formula	space group	case	functional	remark	result
ordered Bi2Se1.5Te1.5	Cm, no. 8	neutral Te vacancy defect (Vac_{Te}) (site 1 of 3), 30 atoms/cell	HSE06 hybrid DFT	-	calculated widest gap near the Fermi level 0.464 eV; calculated gap between filled and empty levels 0.464 eV
Cu2InAlO4	P-3m1	(10-10) surface, 5.3 Å film	GGA-PBEsol	-	surface energy 0.67 J/m²
MgFeClBr3	-	sheet	GGA-PBE	-	magnetic moment 0.67 μB per atom
CdO	-	(110) film, ca. 9 Å thick, outermost cadmium exchanged for nickel	r2SCAN meta-GGA	doubtful	electron affinity 5.07 eV